formula & case & theory & remark & C_Q (e²qQ/h) of ⁷¹Ga [MHz] \\
\hline
amorphous InGaZnO4 & Ga atom (bonded to 4 O; 3.33 Å from the defect) at an O vacancy holding two H (charge 0; as two H on metals; the missing O was bonded to 1 Ga and 3 Zn; nearest metals Zn at 1.7 Å, Zn at 1.9 Å, Zn at 2.5 Å, Ga at 3.1 Å and In at 3.4 Å) & HSE06 on r²SCAN geometries & such values missed their lab check; a learned potential made the glass; the sign means little, as η is near 1 & -9.0 \\